An indium dopant on a zinc site (InZn) in tetragonal Sc4Co3Zn (P4/mmm) (1 in 4) was studied in DFT-PBEsol, where its substitutional energy equals -0.09 eV.

monoclinic Ag3Al5 (Cm) was studied in EAM (force field), where its G_H equals 29.31 GPa, its polycrystalline Young's modulus (Hill) equals 80.04 GPa, its isotropic Poisson ratio (VRH) equals 0.365, its isotropic aggregate V_P equals 4.917 km s⁻¹, its transverse elastic wave velocity in the polycrystal equals 2.266 km s⁻¹ and its Debye characteristic temperature from elastic data equals 297.5 K.